Calculated properties

HfO2 in the monoclinic P21/c phase, epitaxial constraint: polar phase (111), biaxial strain 0%, orientation chosen by lowest energy for this phase; r2SCAN+rVV10 (remark: the monoclinic phase is strongly distorted); mean Bader charge on Hf atoms 2.73 e; mean Bader charge on O atoms -1.37 e